| crystal | symmetry | method | result |
|---|---|---|---|
| Al3PN2 | #36 | MACE-MPA-0 (machine-learned potential) | G_H 63.53 GPa; polycrystalline Young's modulus (Hill) 165.8 GPa; Voigt-Reuss-Hill Poisson ratio ν_VRH 0.305; empirically predicted hardness H_V 9.593 GPa; longitudinal sound speed in the polycrystalline material 8.839 km s⁻¹; speed of sound (shear waves, polycrystal) 4.679 km s⁻¹ |
| Al4AgNi3 | #65 | PET-OMat-S (machine-learned potential) | G_H 58.46 GPa; polycrystalline Young's modulus (Hill) 154.1 GPa |
| Ni2Fe2N | #123 | MACE-MPA-0 (machine-learned potential) | G_H 68.61 GPa; polycrystalline Young's modulus (Hill) 177.9 GPa; second-order elastic constant C11 232.2 GPa; second-order elastic constant C12 86.72 GPa; second-order elastic constant C13 101.7 GPa; second-order elastic constant C33 272.1 GPa |
| Ir2Sb | Fm-3m | MACE-MPA-0 (machine-learned potential) | G_H 55.16 GPa; polycrystalline Young's modulus (Hill) 150.2 GPa; second-order elastic constant C11 238.6 GPa; second-order elastic constant C12 152.0 GPa; second-order elastic constant C44 64.83 GPa; Voigt-Reuss-Hill Poisson ratio ν_VRH 0.362 |